| Formula | Space group | Method | Remark | Alloy formation enthalpy from the R$\bar{3}$m parent compounds CuAlO$_2$ and CuYO$_2$ [meV/atom] |
|---|---|---|---|---|
| Al$_2$YCu$_3$O$_6$ | C2/m, #12 | HSE06 | doubtful: the cell and its end members may not have kept one structure | 84.92 |